First-principles data

Crystal, Symmetry, Theory, Result
CuCd2InS4, I-42m, r²SCAN, B_0 66 GPa
Laves phase RbBi2, -, r²SCAN+rVV10, elastic stiffness C11 49.0 GPa; elastic stiffness C12 26.0 GPa; elastic stiffness C44 10.4 GPa
Sr2CaO3, P-3m1, r²SCAN, ⟨V_Bader⟩(Sr) 16.6 Å^3; ⟨V_Bader⟩(Ca) 12.3 Å^3; ⟨V_Bader⟩(O) 16.9 Å^3
La5AuGe2, I4/mcm, r²SCAN, mean atomic volume 28.6 A^3/atom
LaRhPdSn, P-3m1, r²SCAN, Fermi-level density of states 0.63 per eV per atom
ZrTi2Co, P4/mmm, r²SCAN, bandwidth of hyperbolic dispersion 0.00 eV; absorptive part ε_2 of the interband dielectric function averaged from 800 to 2500 nm 44
TlPaWO6, Imma, r²SCAN, energy above the ground-state hull 79 meV per atom; E_coh 6.36 eV atom⁻¹; density 7.45 g/cc; formation energy with SOC -2.624 eV atom⁻¹
NbSeS, R3m, r²SCAN+rVV10, ΔE_f -1.12 eV atom⁻¹
Nb2CrRh, P4/mmm, r²SCAN, 400–700 nm absorption cross section per volume of a sphere in water in the small-particle limit 9.6 μm²/μm³; 700–1350 nm absorption cross section per volume of a sphere in water in the small-particle limit 3.1 μm²/μm³
NaPbP3O9, P-1, r²SCAN, m_e* 1.90 m_e
CsFeAsF6, C2, r²SCAN+U shifted to the HSE06 gap, lowest photon energy with direct absorption coefficient α_dir ≥ 1 μm⁻¹ 5.51 eV; calculated onset–gap separation (E_onset − E_gap) 1.43 eV; lowest photon energy with direct absorption coefficient α_dir ≥ 10 μm⁻¹ 6.08 eV; direct-transition absorption coefficient α(589 nm) 0.00 per μm; ideal solar cell efficiency for a 0.5 μm thick absorber with direct absorption only 0.0 %
NdIrH6, R-3m, r²SCAN, n(Nd 5d) per atom summed over filled states 1.7; occupied Nd 5d band centre relative to the VBM -2.96 eV; n(Ir 5d) per atom summed over filled states 8.0; occupied Ir 5d band centre relative to the VBM -2.25 eV; n(H 1s) per atom summed over filled states 1.2; occupied H 1s band centre relative to the VBM -3.56 eV
Cs2AgPuBr6, P-3m1, r²SCAN+rVV10, net magnetization 0.50 μB per atom
CaY2Au4Al, R-3m, r²SCAN, ⟨V_Bader⟩(Ca) 13.2 Å^3; ⟨V_Bader⟩(Y) 14.9 Å^3; ⟨V_Bader⟩(Au) 28.8 Å^3; ⟨V_Bader⟩(Al) 12.9 Å^3
LaIrZn2Al, Imm2, r²SCAN, "ε″ (interband, 3 eV) 11; ε″ (interband, 5 eV) 6.2"
C12H12BrP, C2/m, HSE06, calculated direct band gap 3.98 eV; calculated band gap with SOC 3.91 eV